{"compound": "Re₃MoO₁₂", "space_group": "P4/mmm", "system": "neutral vacancy on the O sublattice (site 1 of 4), simulation box of 32 atoms", "method": "r²SCAN+rVV10", "density of states N(E) averaged over approximately EF ± 0.4 eV [states/eV per atom]": 0.275}
{"compound": "HfTiSe₂Te₂", "space_group": "Pm", "system": "nanosheet, 1-layer slab", "method": "r²SCAN+D3(BJ)", "formation energy [eV/atom]": -1.07}
{"compound": "2H-MoS2", "space_group": "P63/mmc", "system": "neutral Mo vacancy, 24-atom cell, S-rich", "method": "MACE-MPA-0 (machine-learned potential)", "remark": "doubtful: it includes the strain energy of another functional's geometry", "formation energy [eV]": 3.02}
{"compound": "AlGa₅Se₆", "system": "neutral vacancy on the Ga sublattice (site 3 of 3) in a sheet, simulation box of 36 atoms", "method": "HSE06@PBE", "ionisation energy [eV]": 6.08}
{"compound": "Sn2STe", "space_group": "Cm", "system": "(010) surface, 6.4 Å film", "method": "DFT (PBEsol)", "computed minimum direct energy gap [eV]": 0.300}
{"compound": "Ba4I5Cl3", "space_group": "Pm", "method": "r2SCAN meta-GGA", "mean high-frequency relative permittivity": 3.604, "n_avg (long-wavelength limit, mean over directions)": 1.899}
{"compound": "IrPtSi₂", "space_group": "Pmn2₁", "method": "PET-MAD-S 1.6 (machine-learned potential)", "volume per atom [Å³ per atom]": 14.6}
{"compound": "cobalt disilicide", "system": "(111)-oriented film, t ≈ 12 Å, outermost Si atoms replaced with Ti", "method": "DFT (PBE)", "E_vac − EF [eV]": 2.98}